DFT results

gas-phase Ga(OH)₃ fragmentation yielding Ga(OH)₂ and OH was studied in r²SCAN-D4//ωB97X-D3(BJ) (remark: not checked against measurements), where its dissociation energy at 0 K equals 4.14 eV. the gas-phase dissociation Co(acac)3 → Co(acac)2 + acac (acac: acetylacetonato) was studied in B2GP-PLYP-D3(BJ)//ωB97X-D3(BJ) (remark: not checked against measurements), where its dissociation energy at 0 K equals 1.62 eV. the removal of one bromine atom from an isolated GeBr₂ molecule to leave GeBr was studied in ωB97M-V//ωB97X-D3(BJ) (remark: not checked against measurements), where its dissociation energy at 0 K equals 3.34 eV. Within r²SCAN-D4//ωB97X-D3(BJ), the removal of one bromine atom from an isolated MoBr₂(CO)₄ molecule to leave MoBr(CO)₄ (remark: not checked against measurements) is found to have a dissociation energy at 0 K of 2.50 eV. the gas-phase dissociation Hf(tBu)Cl3 → HfCl3 + tBu was studied in PBE0-D3(BJ)//ωB97X-D3(BJ) (remark: not checked against measurements), where its dissociation energy at 0 K equals 2.85 eV. the gas-phase dissociation Si(O)HMe → Si(O)H + CH3 was studied in r²SCAN-D4//ωB97X-D3(BJ) (remark: not checked against measurements), where its dissociation energy at 0 K equals 3.31 eV. Within PBE0-D3(BJ)//ωB97X-D3(BJ), gas-phase CoO(OH) fragmentation yielding CoO and OH (remark: not checked against measurements) is found to have a dissociation energy at 0 K of 3.92 eV. gas-phase AsH(SiH₃) fragmentation yielding AsH and SiH₃ was studied in r²SCAN-D4//ωB97X-D3(BJ) (remark: not checked against measurements), where its dissociation energy at 0 K equals 2.53 eV. Within r²SCAN-D4//ωB97X-D3(BJ), the removal of one hydrogen atom from an isolated SiH₃(NCO) molecule to leave SiH₂(NCO) (remark: not checked against measurements) is found to have a dissociation energy at 0 K of 3.70 eV. Within PBE0-D3(BJ)//ωB97X-D3(BJ), the gas-phase dissociation Mo(O)EtCl → Mo(O)Et + Cl (remark: not checked against measurements; a ground state's spin is unsure) is found to have a dissociation energy at 0 K of 4.52 eV. Within CCSD(T)//ωB97X-D3(BJ), the removal of one fluorine atom from an isolated SiHF₂Cl molecule to leave SiHFCl (remark: not checked against measurements) is found to have a dissociation energy at 0 K of 6.89 eV. the gas-phase dissociation ZrF4(NMe3) → ZrF3(NMe3) + F was studied in r²SCAN-D4//ωB97X-D3(BJ) (remark: not checked against measurements), where its dissociation energy at 0 K equals 6.75 eV. Within B2GP-PLYP-D3(BJ)//ωB97X-D3(BJ), the removal of one hydrogen atom from an isolated GaH(OH) molecule to leave Ga(OH) (remark: not checked against measurements) is found to have a dissociation energy at 0 K of 0.99 eV. Within ωB97M-V//ωB97X-D3(BJ), the gas-phase dissociation MoClBr → MoBr + Cl (remark: not checked against measurements) is found to have a dissociation energy at 0 K of 3.90 eV. Within B2GP-PLYP-D3(BJ)//ωB97X-D3(BJ), the removal of one fluorine atom from an isolated NbOF molecule to leave NbO (remark: not checked against measurements) is found to have a dissociation energy at 0 K of 5.79 eV. Within ωB97M-V//ωB97X-D3(BJ), the gas-phase dissociation SbHMe2 → SbMe2 + H (remark: not checked against measurements) is found to have a dissociation energy at 0 K of 2.79 eV. the gas-phase dissociation MoCp(NH2)2 → MoCp(NH2) + NH2 was studied in ωB97M-V//ωB97X-D3(BJ) (remark: not checked against measurements; a ground state's spin is unsure), where its dissociation energy at 0 K equals 3.18 eV. the gas-phase dissociation HfMeF3 → HfMeF2 + F was studied in CCSD(T)//ωB97X-D3(BJ) (remark: not checked against measurements), where its dissociation energy at 0 K equals 7.14 eV. gas-phase HfCl(NH₃) fragmentation yielding HfCl and NH₃ was studied in PBE0-D3(BJ)//ωB97X-D3(BJ) (remark: not checked against measurements), where its dissociation energy at 0 K equals 1.14 eV. the gas-phase dissociation Mo(NtBu)F → MoF + NtBu was studied in r²SCAN-D4//ωB97X-D3(BJ) (remark: not checked against measurements), where its dissociation energy at 0 K equals 4.71 eV. the gas-phase dissociation (CH2SiH3)2 → SiH3CHCH2SiH3 + H (parent molecule: 1,4-disilabutane) was studied in PBE0-D3(BJ)//ωB97X-D3(BJ) (remark: not checked against measurements), where its dissociation energy at 0 K equals 3.86 eV. Within B2GP-PLYP-D3(BJ)//ωB97X-D3(BJ), the gas-phase dissociation Ru(chd)(CO)2 → Ru(CO)2 + chd (chd: 1,3-cyclohexadiene) (remark: not checked against measurements) is found to have a dissociation energy at 0 K of 2.92 eV. Within B2GP-PLYP-D3(BJ)//ωB97X-D3(BJ), the gas-phase dissociation InCl2(OEt) → InCl2 + OEt (remark: not checked against measurements; a structure keeps a stray imaginary mode) is found to have a dissociation energy at 0 K of 2.92 eV. Within r²SCAN-D4//ωB97X-D3(BJ), the gas-phase dissociation InMe2(dmp) → InMe(dmp) + CH3 (dmp: 3-dimethylaminopropyl) (remark: not checked against measurements) is found to have a dissociation energy at 0 K of 2.51 eV. the gas-phase dissociation ZrCl3(OSiMe3) → ZrCl3 + OSiMe3 was studied in ωB97M-V//ωB97X-D3(BJ) (remark: not checked against measurements), where its dissociation energy at 0 K equals 5.76 eV. Within ωB97M-V//ωB97X-D3(BJ), the gas-phase dissociation ZnCl2(py) → ZnCl2 + pyridine (py: pyridine) (remark: not checked against measurements) is found to have a dissociation energy at 0 K of 1.09 eV. Within r²SCAN-D4//ωB97X-D3(BJ), the gas-phase dissociation SiMe2(OEt)2 → SiMe(OEt)2 + CH3 (remark: not checked against measurements) is found to have a dissociation energy at 0 K of 3.73 eV. Within CCSD(T)//ωB97X-D3(BJ), the gas-phase dissociation BMeEt → BEt + CH3 (remark: not checked against measurements) is found to have a dissociation energy at 0 K of 3.11 eV. the gas-phase dissociation SnH2(CF3) → SnH(CF3) + H was studied in r²SCAN-D4//ωB97X-D3(BJ) (remark: not checked against measurements), where its dissociation energy at 0 K equals 2.01 eV. the gas-phase dissociation BiPh3 → BiPh2 + Ph was studied in B2GP-PLYP-D3(BJ)//ωB97X-D3(BJ) (remark: not checked against measurements), where its dissociation energy at 0 K equals 2.81 eV. the removal of one fluorine atom from an isolated TeOF₂ molecule to leave TeOF was studied in B2GP-PLYP-D3(BJ)//ωB97X-D3(BJ) (remark: not checked against measurements), where its dissociation energy at 0 K equals 4.07 eV. the removal of one fluorine atom from an isolated TaFCl₂ molecule to leave TaCl₂ was studied in ωB97M-V//ωB97X-D3(BJ) (remark: not checked against measurements; a ground state's spin is unsure; spin-contaminated), where its dissociation energy at 0 K equals 6.56 eV.